Simulation summary

With HISS, we obtain for orthorhombic AuCNS [No. 58] a computed bandgap of 2.76 eV.

With hybrid DFT (HSE06), we obtain for B1 MgSe (+1.8% shear strain between [110] and [001]) a computed bandgap of 2.56 eV. When unstrained MgSe (zinc blende, F-43m) is measured, the band gap is 4.05 eV (300 K).

Calculations on orthorhombic BaCa3ZnAg [No. 44] with HISS yield a computed bandgap of 0.00 eV.

Calculations on CaF2 [Fm-3m] (-1.5% uniaxial strain along [111]) with DFT-PBEsol yield a computed bandgap of 7.23 eV. As measured, unstrained CaF2 (Fm-3m) has a band gap of 12.0 eV (298 K).